Computed values

Task: estimate the mBEEF result for tetragonal Nb2Rh2In in #139.
Answer: calculated band gap E_g 0.00 eV

Task: estimate the PBEsol+DMFT result for orthorhombic FeCo7 in #69.
Answer: calculated band gap E_g 0.00 eV

Task: estimate the HSE result for hexagonal Al2AgAuO4 in #187.
Answer: calculated band gap E_g 1.41 eV

Q: What does HSE give for CdTe in P42/mnm (+3.38% shear strain between [001] and [110])?
A: The calculated band gap E_g is 1.59 eV.
Experiment gives unstrained CdTe (phase not stated) a band gap of 1.44 eV (298 K, one of two polymorphs).

Task: estimate the r²SCAN result for tetragonal La4Pb2O in #139 (uniaxial strain ε = -2.4% along [100]).
Answer: calculated band gap E_g 0.00 eV

Q: What does GGA-PBEsol give for monoclinic ZrTi6C2N5 in #8?
A: The calculated band gap E_g is 0.00 eV.

Task: estimate the DFT-LDA result for rhombohedral InAl4PAs4 in #160.
Answer: calculated band gap E_g 0.82 eV

Q: What does r2SCANh give for triclinic Ag2SnSiTe4 in #1 (+4.5% uniaxial deformation along [010], cell otherwise fixed)?
A: The calculated band gap E_g is 0.70 eV.

Q: What does HSE12 give for NaTe in P63/mmc (at 0.5 GPa) (remark: doubtful: the cell's symmetry or starting geometry may have kept it from a lower structure)?
A: The calculated band gap E_g is 0.00 eV.

Q: What does M06-2X give for trigonal AlSiSb in #156 (biaxially strained by +3% in the (11-20) plane, cell otherwise fixed)?
A: The calculated band gap E_g is 2.19 eV.

Task: estimate the HSE result for tetragonal MoWSi4 in #129.
Answer: calculated band gap E_g 0.00 eV

Task: estimate the HSE result for hexagonal CrMoB4 in #191.
Answer: calculated band gap E_g 0.00 eV